First-principles data

Formula	Case	Theory	Remark	s-orbital spin population in the atom's PAW sphere [electrons]	p-orbital spin population in the atom's PAW sphere [electrons]	net spin of d character in the atom's projector augmented-wave sphere [electrons]
low-density a-InGaZnO<sub>4</sub> (ρ = 5.24 g/cm³)	In atom (neighbours O at 2.09, 2.09, 2.15, 2.15 and 2.25 Å; nearest metal Ga at 2.88 Å; 4.61 Å from the defect) at an O vacancy holding one H (charge 0; as H on metal; the missing O was bonded to 2 In and 2 Zn; nearest metals Zn at 1.8 Å, Zn at 2.0 Å, Ga at 3.3 Å, In at 3.3 Å and In at 3.4 Å)	r²SCAN	a learned potential made the glass; it may ionize in a larger cell; this form is never the stable one in HSE06	0.004	0.000	0.002